Calculated properties

| Crystal | Symmetry | System | Functional | Remark | Result |
|---|---|---|---|---|---|
| the reaction cyclo[CCHCH2CHCCHCH2CH]* → cyclo[CCCH2CHCCHCH2CH]* + H* on Pt(111) | - | - | harmonic transition-state theory on rev-vdW-DF2 | this method missed its lab check on barriers | log10(kf/s⁻¹) at 200 °C 3.6; log10(kf/s⁻¹) at 300 °C 5.4; log10(kf/s⁻¹) at 400 °C 6.6; log10 of the reverse rate coefficient in s⁻¹ per surface site at 300 °C, for unit coverages of the reacting species 5.7 |
| amorphous GaZnO_x (Ga/Zn = 1/1) | - | O atom (bonded to 2 Ga and 2 Zn at 1.88 to 2.11 Å), sample 4, generated by quenching, no defect introduced | r2SCAN with semicore states | such values missed their lab check; a learned potential made the glass | oxygen-17 quadrupolar coupling C_Q 2.76 MHz |
| AlH(CH3) adsorbed on Al-terminated θ-CuAl2(001) precovered with 2.2 Me-amd per nm² | - | 1.83 nm² cell, Me-amd: N,N'-dimethylacetamidinate | r2SCAN+rVV10//rev-vdW-DF2 | the same calculation in rev-vdW-DF2 missed its lab check on clean surfaces; the layer has a lower arrangement that the search missed; the clean surface's cell may differ in width | ΔΔE_ads vs. clean surface (positive = weaker binding) -0.14 eV |
| sphalerite zinc monoselenide | - | V_Zn-V_Zn complex, most stable configuration of each charge state | HSE06 | not checked against measurements | lowest principal value of the defect elastic dipole, q = -2, Fermi energy at the valence-band maximum (expansion positive) -9.4 eV; intermediate principal component of the defect elastic dipole in charge state -2, Fermi energy at the valence-band maximum, positive for a defect that expands the host -3.3 eV; largest principal value of the elastic dipole tensor in charge state -2 with the Fermi level at the VBM (positive for lattice expansion) -2.0 eV |
| hydroxylated (0001) surface of α-Al₂O₃ with a bridging OH density of 15.3 nm⁻² | - | intact adsorbed In(acac)3, coverage 0.73 × 10¹⁴ cm⁻² | r2SCAN on r2SCAN+rVV10 geometries | - | adsorption-induced vacuum level shift ΔE_vac (relative to the surface without adsorbate) -0.17 eV |
| gas-phase reaction TaBr₅ + CH₃SH → Ta(CH₃S)Br₄ + HBr | - | - | transition-state theory with Eckart tunneling on r2SCAN-D4//ωB97X-D3(BJ) | the same calculation in ωB97M-V missed its lab check on rates | log10(k∞/cm³ molecule⁻¹ s⁻¹) at 100 °C -16.5; log10(k∞/cm³ molecule⁻¹ s⁻¹) at 200 °C -16.1; log10(k∞/cm³ molecule⁻¹ s⁻¹) at 300 °C -15.8; log10(k∞/cm³ molecule⁻¹ s⁻¹) at 400 °C -15.5 |
| reaction Ru(CH2CHCHCH2)(PhEt)* + O* → Ru(PhEt)* + CH2CHCHCH2O* on Ru(0001) precovered with 5.0 O per nm² | - | 1.59 nm² cell, PhEt: ethylbenzene | RPBE//rev-vdW-DF2 | the barrier may be far too high, as the path may not begin at the reactant's lowest pose; the clean surface was searched harder than the layer; only an estimate, as no saddle converged; the clean surface's cell may differ in width; the clean surface's value is doubtful; it binds differently on the clean surface | transition-state destabilization relative to the clean surface, both energies referenced to the gas (positive = less stable) 1.01 eV |
| dimerized Si(100) (2×1) with a single F chemisorbed on every dimer atom | - | one impact of a neutral 50 eV Ar atom, perpendicular impact 0.1 Å from the middle of the biggest gap between the top atoms, trajectory 1.89 Å from Si 1.2 Å under the top and 0.15 Å from Si 2.5 Å under the top, substrate T = 0 K | r2SCAN molecular dynamics | one trajectory, not a mean | closest-approach distance r_min of the projectile to any fluorine atom 2.70 Å; closest-approach distance r_min of the projectile to any silicon atom 1.38 Å; maximum recoil energy of any Si target atom 36.10 eV; maximum recoil energy of any F target atom 0.26 eV |
| Si₀.₅Ge₀.₅(100)-2×1 with one H saturating the dangling bond of each dimer atom | - | etch step Cl2(g) → Cl (on a further Si) + Cl (on the site's neighbour Si), with the surface's Si-Si parted, and Si-H formed (the first reaction of Cl2 near the Si-Si back bond of (*GeH)(*Si)2SiH), near the site: one Si that starts bonded to Si at 2.35, Ge at 2.38, Ge at 2.40 and Ge at 2.41 Å, 1.22 nm² cell | HSE06-D3(BJ)//r2SCAN+rVV10 | r2SCAN+rVV10 missed its lab check on barriers; another bond may react more easily; its electronic state is in doubt; one random arrangement of the alloy; the path was followed in a higher electronic state | energy barrier from the adsorbed reactants to the transition state 0.50 eV; ΔE‡ measured from the separated reactants 0.20 eV; reverse activation energy from an intermediate 1.94 eV; effective activation energy Ea,eff (greatest rise from any state to any later state) 0.50 eV |
| Al₂SiO₅ in non-crystalline form | - | reaction Al-O + NH3 → Al-NH2 + H-O of one molecule with one Al-O bond, bond with min. ETS among those tested | r2SCAN on r2SCAN+rVV10 geometries | barely checked against measurements; a learned potential made the glass; probably about 0.2 eV too low, to judge by coupled cluster on molecules; the search is unsure in glasses with a metal; the attacked bond doesn't fully break; includes the molecule's move from another atom, where it may react more easily | transition-state energy above the molecule's lowest state beside the bond 1.41 eV |
| hydroxylated hexagonal La₂O₃(0001) (10.0 OH nm⁻²) | - | reaction O-H* + O-La(C5H5)2* → (O)2La(C5H5)* + CpH (later ligand exchange; following O-H* + LaCp3 → O-La(C5H5)2* + CpH; the grafted La is bonded to one O and two OH of the surface), slab model with a 1.20 nm² lateral cell | transition-state theory on rev-vdW-DF2//r2SCAN+rVV10 | r2SCAN+rVV10 missed its lab check on barriers; the products lie above the transition state | base-10 logarithm of the barrier-crossing rate constant in s⁻¹ at 100 °C 1.4; base-10 logarithm of the barrier-crossing rate constant in s⁻¹ at 200 °C 3.8; base-10 logarithm of the barrier-crossing rate constant in s⁻¹ at 300 °C 5.4; base-10 logarithm of the barrier-crossing rate constant in s⁻¹ at 400 °C 6.4 |
| gaseous AlOF2 | - | name: difluorooxoaluminium | G0W0@ωB97X-D3(BJ)//ωB97X-D3(BJ) | not checked against measurements | binding energy of occupied level 13, counted from the highest, with levels of like energy grouped 37.1 eV |
| TiSi₂O₆ in non-crystalline form | - | one CO2 molecule, at one cell's bottleneck, in a ring of 3 Ti, 5 Si and 8 O atoms, centred 2.22 Å from the nearest atom of the undisturbed glass, closest contact O to O 2.50 Å | r2SCAN on r2SCAN+rVV10 geometries | not checked against measurements; a learned potential made the glass; bonds of the glass change; for the intact gas, which may also react with the glass; counted from a lower form of the glass | activation energy for permeation, from the gas phase to the top of the easiest path through the glass 1.51 eV; bottleneck energy of the easiest diffusion path through the glass, relative to the most stable site 1.50 eV |
| cadmoselite (cadmium(II) selenide) | - | Liᵢ defect, chemical potentials referenced to the elemental phases | rev-vdW-DF2 with HSE06 band edges | a lower state may be missing; not checked against measurements | midgap formation energy -1.49 eV; stable charge state q at midgap EF 1 e |
| F⁻-induced rupture of the Si–Si bond in the model silicon cluster SiH₂F-SiH₃ in water with NH₄⁺ present | - | associative mechanism, 3 additional explicit waters, preformed etchant complex at 1 mol/L | DLPNO-CCSD(T)/CBS//B3LYP-D4 plus ωB97M-V/SMD solvation | this method missed its lab check | free energy of the pre-reaction complex with respect to the isolated reactants at 25 °C 30.0 kJ/mol; ΔG for forming the first intermediate, an adduct, from the separate reactants at 25 °C 8.3 kJ/mol; Gibbs energy of the second transition state relative to the separated reactants (Si-O forms and Si-Si breaks, 25 °C) 71.4 kJ/mol; Gibbs free energy change at 25 °C from the separated reactants to the second intermediate, with the bond broken and a new group bonded to the central atom 58.8 kJ/mol; ΔG(TS3, 2 H transfers) vs. separated reactants at 25 °C 68.3 kJ/mol; ΔG of the product complex vs. separated reactants (25 °C) -99.7 kJ/mol |
| the aqueous cleavage of the Si-N bond of Si(OH)2F-NHSiH3 (a cluster model of silicon nitride) by F⁻ with NH4⁺ | - | 3 further explicit waters, etchant at 1 mol/L, its parts already together, associative path | r2SCAN-D4/SMD//B3LYP-D4 | this method missed its lab check | free energy of the pre-reaction complex with respect to the isolated reactants at 25 °C 3.3 kJ/mol; Gibbs free energy of the first transition state (Si-F bond formation) relative to the separated reactants at 25 °C 21.6 kJ/mol; ΔG for forming the first intermediate, an adduct, from the separate reactants at 25 °C -1.5 kJ/mol; ΔG of TS2 vs. separated reactants (H transfer, 25 °C) 16.6 kJ/mol; relative Gibbs energy of the adduct INT2 (25 °C, separated reactants as zero) 8.3 kJ/mol; Gibbs free energy of TS3 (Si-N bond cleavage and H transfer) relative to the separated reactants at 25 °C 5.5 kJ/mol |
| formation of H₂O and GeHCl(SiH₃)₂ from HCl and GeH(OH)(SiH₃)₂ in aqueous solution | - | 1 mol dm⁻³ in pure water, undissociated forms, no explicit solvent | LC-ωPBE-D3(BJ)/SMD//B3LYP-D4 | checked against only a few measurements | G(products) − G(reactants) at 25 °C -56.6 kJ/mol |
| MoSi2 | I4/mmm | cleavage through a sheet of Ge on Si sites in the (001) plane, C11b structure, 2.44 Ge per nm² or 1 per 4 primitive cells of the plane, neutral cell, cut between atomic planes 1.33 Å apart, with Si outermost on both sides, with Ge on the relaxed surface after cleaving | r2SCAN | - | work function Φ (of the face with Ge) 4.6 eV |
| elementary step WOCl₄* → WOCl₃* + Cl* on Si-terminated WSi₂(112) (tetragonal phase) at an initial Cl* coverage of 6.4 nm⁻² | - | slab area 1.24 × 10⁻¹⁴ cm² per cell | harmonic transition-state theory on r2SCAN+rVV10//rev-vdW-DF2 | the same calculation in rev-vdW-DF2 missed its lab check on clean surfaces' barriers; the surface itself rearranges; the layer has a lower arrangement that the search missed; may include a further rebuilding of the surface; only an estimate, as no saddle converged; may be too fast, as any rise to the separated fragments isn't counted | log10(kf/s⁻¹) at 200 °C 5.9; log10(kf/s⁻¹) at 300 °C 7.1; log10(kf/s⁻¹) at 400 °C 8.0 |
| monoclinic zirconium(IV) oxide | P2₁/c | Sc_Zr-Cl_O complex, charge +1, spin 1/2, on the O site with 3 Zr at a mean 2.09 Å, about C1 symmetry, nucleus: Zr with 7 O at 2.06 to 2.26 Å, 2.26 Å from the atom with the most spin | HSE06 | this charge is never the stable one; the isotropic part is numerically unsure by about 3 MHz; the isotropic part lacks core polarization | isotropic ⁹¹Zr HFCC 7.23 MHz |
| cubic tantalum(III) nitride | Fm3̄m | freestanding [100]-oriented nanowire, 0.61 nm in diameter,, 12 atoms per unit cell, composition Ta₆N₆, T = 300 K, transport along the wire axis | r2SCAN | not checked against measurements; partly reconstructed from the ideal cut | G_ball 4.12 G₀; specific ballistic conductance Gb/A 1.10 ×10¹⁵ S/m²; ratio of ballistic conductance per cross-sectional area to that of the bulk 0.740; σ/σ_bulk (same constant τ) 0.646 |
| F-substituted 2H-MoS₂ (P63/mmc, 6.25% of the S sublattice, 2.3×10²¹ dopants/cm³) | - | bulk layered crystal, periodic neutral dopants, undoped r2SCAN+rVV10 lattice, site symmetry m, no SOC | LAK on r2SCAN+rVV10 geometries | not checked against measurements; another form is close in energy, and other methods may prefer it | energy of the conduction valley at K relative to the band edge in the undoped host 0.039 eV; change in the K-point conduction valley energy measured from the band edge due to doping -0.034 eV |
| gaseous MoF2(OH) | - | name: difluoro(hydroxo)molybdenum | G0W0@ωB97X-D3(BJ)//ωB97X-D3(BJ) | not checked against measurements | binding energy of occupied level 13, counted from the highest, with levels of like energy grouped 31.3 eV; binding energy of occupied level 14, counted from the highest, with levels of like energy grouped 35.6 eV |
| a-HfO₂/a-In₃GaZn₂O₈ stack | - | O atom (bonded to 2 Hf at 2.00 to 2.06 Å and 1 Zn at 2.01 Å; 1.0 Å from the defect's centre; 0.9 Å into the amorphous HfO2 from the interface) at an O vacancy (charge +2; 0.1 Å into the amorphous HfO2 from the interface) in a stack | r2SCAN ΔSCF on HSE06 geometries | atoms' shifts narrowly missed their lab check; one small model of the interface; includes a wider rearrangement of the stack; atoms move off their sites | O 1s core-level shift (CLS) referenced to the same atom in the defect-free cell 0.88 eV |
| wurtzite gallium mononitride | - | Beᵢ-Mn_Ga complex, charge +1, spin 5/2, about Cs symmetry, nucleus: Ga with 4 N at 1.90 to 1.96 Å, 3.0 Å from the atom with the most spin, mean of 2 alike | PBEsol on HSE06 geometries | the isotropic part lacks core polarization | isotropic hyperfine parameter a(⁶⁹Ga) 9.99 MHz; ⁶⁹Ga anisotropic hyperfine parameter b (A∥ = a + 2b) 0.87 MHz |
| the reaction SiCl4* → SiCl3* + Cl* on Ni-terminated δ-Ni2Si(100) (axes b < a < c) precovered with 3.8 SiCl per nm² | - | 1.05 nm² cell | rev-vdW-DF2 | this method missed its lab check on clean surfaces' barriers; the saddle is mainly another motion than the bond's breaking; the clean surface's value is doubtful | transition-state destabilization relative to the clean surface, both energies referenced to the gas (positive = less stable) 0.05 eV |
| baddeleyite-type hafnium(IV) oxide | - | Ag_Hf defect, charge +2, spin 1/2, about C1 symmetry, nucleus: Hf with 7 O at 2.01 to 2.28 Å, 2.2 Å from the atom with the most spin, mean of 2 alike | HSE06 | the isotropic part lacks core polarization | hafnium-177 hyperfine interaction tensor eigenvalue closest to zero -13.5 MHz; principal component of A(¹⁷⁷Hf) with the second-largest magnitude -15.2 MHz; hafnium-177 hyperfine interaction tensor eigenvalue farthest from zero -16.4 MHz |
| a-InGaZnO₄ at a low density of 5.53 g/cm³ | - | O atom (of a hydroxyl; neighbours Zn at 1.98 Å (which has 4 O), In at 2.15 Å (5 O), In at 2.49 Å (6 O); H at 1.020 Å; 1.02 Å from the defect) at interstitial H (charge +1; as a hydroxyl; nearest metals Zn at 2.3 Å, Ga at 2.5 Å, In at 2.6 Å, Zn at 2.8 Å and In at 2.9 Å), smeared by 1 eV, energy axis anchored to the peak position measured for ZnO | r2SCAN with half a core hole | not checked against measurements; a learned potential made the glass | O K-edge absorption cross section at the 1st of 3 peaks 0.67 Mb; σ_abs at O K-edge peak 2 of 3 1.07 Mb; absolute height of the 3rd of 3 oxygen K-edge absorption peaks 1.32 Mb |
| ligand-exchange pathway from W(CH₃)F₅ + Al(CH₃)₃ to W(CH₃)₂F₄ + Al(CH₃)₂F in the gas phase | - | - | transition-state theory with Eckart tunneling on r2SCAN-D4//ωB97X-D3(BJ) (ωB97X-V for some structures) | not checked against measurements; in ωB97M-V at 300 °C it's limited by collisions, so only an upper bound; overstated, as the saddle lies below the reactants | log10(k∞/cm³ molecule⁻¹ s⁻¹) at 100 °C -9.5; log10(k∞/cm³ molecule⁻¹ s⁻¹) at 200 °C -9.5; log10(k∞/cm³ molecule⁻¹ s⁻¹) at 300 °C -9.5; log10(k∞/cm³ molecule⁻¹ s⁻¹) at 400 °C -9.8 |
| 2H-aluminium nitride | - | Os_Al defect, spin-1/2 center with charge 0, near-Cs symmetry | PBEsol on HSE06 geometries | - | net unpaired spin on all aluminum atoms combined 0.12 electrons; net unpaired spin on all nitrogen atoms combined 0.31 electrons; net unpaired spin on all osmium atoms combined 0.57 electrons |
| a-In–Ga–Zn–O with cation ratio In:Ga:Zn = 2:1:3 | - | Zn atom (bonded to 4 O; 2.83 Å from the defect) at an O vacancy (charge +2; the missing O was bonded to 3 In and 1 Zn; nearest metals In at 2.3 Å, In at 2.3 Å, In at 2.4 Å, Zn at 2.8 Å and Zn at 3.3 Å) | HSE06 on r2SCAN geometries | such values missed their lab check; a learned potential made the glass | electric quadrupole interaction constant C_Q(⁶⁷Zn) 27.7 MHz |
| (110)-oriented rock-salt MgO/ZnO superlattice | - | 2 and 2 cation planes in turn, stress-free, space group Pmmn, pseudocubic axes a ≤ b, single domain at 0 K and fixed strain | LDA | not checked against measurements; r2SCAN+rVV10 misses the rise in permittivity seen in real (Be,Mg)O films | average static dielectric constant 15.1; cross-plane static dielectric constant κ 13.8; εa(0) 15.2; static εr along b 15.2; static permittivity εc 14.9 |